| Formula | Symmetry | Method | Volume [Å³/atom] |
|---|---|---|---|
| Rb2ScAlAs4 | P42/m, no. 84 | r2SCAN+rVV10 | 29 |